RbCsAg3AuSb2 (Cm)
functional: DFT-r2SCAN
remark: without LO-TO splitting
highest phonon wavenumber at q = 0 (without LO–TO splitting): 240 cm^-1

tetragonal La2CuGaSb (P4/mmm)
functional: DFT-PBEsol
remark: without LO-TO splitting
highest phonon wavenumber at q = 0 (without LO–TO splitting): 386 cm^-1

Sn6STe5 (P-3m1), at 1 GPa
functional: SG4
remark: without LO-TO splitting
highest phonon wavenumber at q = 0 (without LO–TO splitting): 190 cm^-1

InBi (P4/nmm), +2.4% biaxial strain in the (001) plane, other dimensions held
functional: DFT-r2SCAN
remark: doubtful: it relaxed to a cell whose proportions differ from the given one's by over 8%; without LO-TO splitting
highest phonon wavenumber at q = 0 (without LO–TO splitting): 128 cm^-1

TiAg (Pmma)
functional: DFT-r2SCAN
remark: without LO-TO splitting
highest phonon wavenumber at q = 0 (without LO–TO splitting): 221 cm^-1

orthorhombic SrO3 (Aea2)
functional: DFT-r2SCAN
remark: without LO-TO splitting
highest phonon wavenumber at q = 0 (without LO–TO splitting): 918 cm^-1

Ge4RuP4 (P1), +1.5% biaxial strain in the (001) plane
functional: DFT-PBEsol
remark: without LO-TO splitting
highest phonon wavenumber at q = 0 (without LO–TO splitting): 407 cm^-1

hexagonal Ti3C2V (P6_3/mmc)
functional: SevenNet-0 (machine-learned potential)
remark: without LO-TO splitting
highest phonon wavenumber at q = 0 (without LO–TO splitting): 705 cm^-1

Ta2Ti3Mn (R-3m)
functional: DFT-HSE06
remark: without LO-TO splitting
highest phonon wavenumber at q = 0 (without LO–TO splitting): 349 cm^-1

orthorhombic CrB4 (Immm), +1.6% uniaxial strain along [100]
functional: DFT-HSE06
remark: without LO-TO splitting
highest phonon wavenumber at q = 0 (without LO–TO splitting): 992 cm^-1

Ti5Ta (P-62m)
functional: EAM (force field)
remark: without LO-TO splitting
highest phonon wavenumber at q = 0 (without LO–TO splitting): 278 cm^-1

triclinic La4Al3GaO12 (P-1)
functional: DFT-r2SCAN
remark: without LO-TO splitting
highest phonon wavenumber at q = 0 (without LO–TO splitting): 758 cm^-1